Computed values

loss of one Br atom from adsorbed MoOBr4 to the surface, forming MoOBr3* and Br*, on Si-terminated MoSi2(112) in the tetragonal phase / rev-vdW-DF2 (remark: this method missed its lab check; the surface itself rearranges; further bonds break past the saddle) / activation barrier from the adsorbed reactant 0.10 eV
dissociation of adsorbed cyclo[C(CH2CH3)(SiI3)CHCHCHCH] into adsorbed EtCp and SiI3 on the Ru/Si-terminated (110) surface of CsCl-type RuSi / r2SCAN+rVV10//rev-vdW-DF2 (remark: the same calculation in rev-vdW-DF2 missed its lab check; a lower path, on which other bonds change too, may exist; only an estimate, as no saddle converged) / activation barrier from the adsorbed reactant 0.76 eV / energy of the transition state relative to the gas-phase reactant -0.78 eV
reaction acac* → CH3C(O)CHC(CH2)O* + H* on Si-terminated PtSi(011) (axes b < a < c), acac: acetylacetonate / rev-vdW-DF2 (remark: this method missed its lab check) / activation barrier from the adsorbed reactant 0.39 eV
splitting of surface-bound CH3OH into surface-bound CH3O and one hydrogen adatom on the nickel/silicon-terminated (010) face of NiSi (b the shortest axis, c the longest) / RPBE//rev-vdW-DF2 / activation barrier from the adsorbed reactant 0.19 eV / energy of the transition state relative to the gas-phase reactant -0.04 eV
reaction RhCp(CO)2* → Rh(CO)2* + (Cp)* on Rh(111) precovered with 5.1 O per nm², surface cell area 1.57 nm² / RPBE//rev-vdW-DF2 (remark: a lower path may have been missed; DFT didn't follow the whole path) / activation barrier from the adsorbed reactant 1.62 eV / energy of the transition state relative to the gas-phase reactant 0.86 eV
the reaction HCHO* → HCO* + H* on Ir(111) precovered with 1.9 (MeCp) per nm², 1.61 nm² cell / r2SCAN+rVV10//rev-vdW-DF2 (remark: the same calculation in rev-vdW-DF2 missed its lab check on clean surfaces' barriers; the saddle is mainly another motion than the bond's breaking) / activation barrier from the adsorbed reactant 0.13 eV / reverse activation barrier from the separately adsorbed products 0.78 eV
the reaction SiF2CH3* → SiFCH3* + F* on Si-terminated CoSi2(111) / rev-vdW-DF2 (remark: this method missed its lab check) / activation barrier from the adsorbed reactant 0.46 eV
surface reaction BCl(ads) → B(ads) + Cl(ads) on Ni(111) / RPBE//rev-vdW-DF2 / activation barrier from the adsorbed reactant 1.53 eV
the reaction AlHF2* → AlF2* + H* on W(110) / rev-vdW-DF2 (remark: this method missed its lab check) / activation barrier from the adsorbed reactant 0.02 eV / energy of the transition state relative to the gas-phase reactant -2.46 eV
bond scission CH3OH(a) → CH3O(a) + H(a) on Ru(0001) with an ethylbenzene adlayer of 1.3 molecules/nm², 1.59 nm² cell, PhEt: ethylbenzene / r2SCAN+rVV10//rev-vdW-DF2 (remark: the same calculation in rev-vdW-DF2 missed its lab check on clean surfaces' barriers) / activation barrier from the adsorbed reactant 0.60 eV / reverse activation barrier from the separately adsorbed products 1.29 eV
Al(Me-amd)(CH3)2(a) → Al(CH3)2(a) + Me-amd(a) over NiAl(110) with Al/Ni termination, Me-amd: N,N'-dimethylacetamidinate / RPBE//rev-vdW-DF2 (remark: the reactant is unbound in this method, so this means little) / activation barrier from the adsorbed reactant 0.30 eV
H loss from cyclo[C(CH2CH3)CH2CH2CHCHCH]* to the surface, giving cyclo[C(CH2CH3)CH2CHCHCHCH]* + H*, on Mo(321) / RPBE//rev-vdW-DF2 / activation barrier from the adsorbed reactant 0.58 eV / energy of the transition state relative to the gas-phase reactant -0.56 eV
the reaction Al(CH3)Cl* → Al(CH3)* + Cl* on Al/Co-terminated CoAl(110) / RPBE//rev-vdW-DF2 / activation barrier from the adsorbed reactant 0.15 eV
MoOCl2* → MoCl2* + O* on the Si-terminated Mo5Si3(110) surface / r2SCAN+rVV10//rev-vdW-DF2 (remark: the same calculation in rev-vdW-DF2 missed its lab check) / activation barrier from the adsorbed reactant 0.83 eV
the reaction SiF4* → SiF3* + F* on Si/Ti-terminated Ti5Si3(0001) / r2SCAN+rVV10//rev-vdW-DF2 (remark: the same calculation in rev-vdW-DF2 missed its lab check; run without spin, with rev-vdW-DF2's change with spin added; the program warned about an electronic state; the barrier may be too low, as DFT didn't follow the whole path) / activation barrier from the adsorbed reactant 0.17 eV / energy of the transition state relative to the gas-phase reactant -1.46 eV
TaN(10-11) surface reaction CH2C(CH)CH2* → CH2C(C)CH2* + H* (ε phase, N-terminated slab) / rev-vdW-DF2 (remark: this method missed its lab check) / activation barrier from the adsorbed reactant 0.80 eV
SiCH3(ads) → CH3(ads) + Si(ads) on CoSi(100) (Co/Si termination) / r2SCAN+rVV10//rev-vdW-DF2 (remark: the same calculation in rev-vdW-DF2 missed its lab check; the slab's lower magnetic state isn't used) / activation barrier from the adsorbed reactant 1.08 eV
cleavage of one H atom from adsorbed COOH to form CO2* and H* on the Sc/Si termination of ScSi(010) (axes chosen so that c < a < b) / RPBE//rev-vdW-DF2 (remark: the program warned about an electronic state) / activation barrier from the adsorbed reactant 1.05 eV
reaction Ir(C2H4)(Cp)* → Ir(C2H4)* + (Cp)* on Al/Ir-terminated IrAl(110) / r2SCAN+rVV10//rev-vdW-DF2 (remark: the same calculation in rev-vdW-DF2 missed its lab check) / activation barrier from the adsorbed reactant 0.81 eV
HfHN(ads) → HfH(ads) + N(ads) on HfN(100) (Hf/N termination) / RPBE//rev-vdW-DF2 (remark: the program warned about an electronic state; the saddle has no imaginary mode on a rigid slab) / activation barrier from the adsorbed reactant 2.86 eV
the reaction Al(N(CH3)2)* → Al* + N(CH3)2* on Al-terminated RuAl(100) / rev-vdW-DF2 (remark: this method missed its lab check) / activation barrier from the adsorbed reactant 0.90 eV
CH2CH* → CH2C* + H* on the Si-terminated Mo3Si(110) surface / rev-vdW-DF2 (remark: this method missed its lab check) / activation barrier from the adsorbed reactant 0.64 eV
the reaction Ti(HI)(NH)I2* → Ti(NH)I2* + HI* on N/Ti-terminated TiN(100) / r2SCAN+rVV10//rev-vdW-DF2 (remark: the same calculation in rev-vdW-DF2 missed its lab check; the top lies below the separated reactants or products) / activation barrier from the adsorbed reactant 0.05 eV
Ti(CH3)2Cl2(ads) → Ti(CH3)Cl2(ads) + CH3(ads) on Al3Ti(110) with Al termination / rev-vdW-DF2 (remark: this method missed its lab check; the saddle has no imaginary mode on a rigid slab) / activation barrier from the adsorbed reactant 0.57 eV